{"formula": "tetragonal Ba₂CaNb₄O₁₂Pb", "sg": "I4/mmm", "xc": "DFT-PBEsol", "remark": "doubtful: the cell and its end members may not have kept one structure", "alloy formation enthalpy from the P4/mmm parent compounds BaCaNb₂O₆ and BaPbNb₂O₆ [meV/atom]": 1.350}